Calculated properties

Q: What does r2SCAN+rVV10 give for the reaction In-O + H2 → In-H + H-O of one molecule with one In-O bond in In2O3 in non-crystalline form (at one 2.13 Å bond picked for a low transition state, with the attacked In bonded to 5 O, and the leaving O to 4 In at angles of 102°, 112° and 141° to the bond, in the product) (remark: a learned potential made the glass; other bonds change too; reducing the cations instead may be far more favourable)?
A: The Bader atomic charge Q of the attacked indium centre is 1.80 e, the partial charge (Bader) on the leaving O is -1.25 e, the Bader charge on the attacking H atom of the molecule is -0.29 e and the net Bader charge on the transferring H is 0.54 e.